## RuAl₅ (space group I4/mcm)
SevenNet-l3i5 (machine-learned potential) results
modulus of rigidity (Hill average): 28.75 GPa
VRH-averaged elastic modulus E: 79.02 GPa
elastic tensor component C11: 132.9 GPa
elastic tensor component C12: 89.70 GPa
elastic tensor component C13: 74.95 GPa
elastic tensor component C33: 207.9 GPa